Calculated properties

1. tetragonal ReNCl₄ (space group I4): r2SCAN+rVV10 (remark: The polarisation is more than these shifts could carry, so its branch is doubtful) P_sp 57.6 μC/cm2, upper bound on the polarization switching barrier 120 meV atom⁻¹, upper bound on the polar well depth 120 meV atom⁻¹, upper bound on the ideal switching field 38.8 MV/cm, energy difference ΔE (non-polar reference minus polar structure) 120 meV atom⁻¹
2. monoclinic BiSr₄O₇ (space group P2₁): r²SCAN P_sp 5.8 μC/cm2, upper bound on the polarization switching barrier 18.2 meV atom⁻¹, upper bound on the polar well depth 18.2 meV atom⁻¹, upper bound on the ideal switching field 62.1 MV/cm, energy difference ΔE (non-polar reference minus polar structure) 18.2 meV atom⁻¹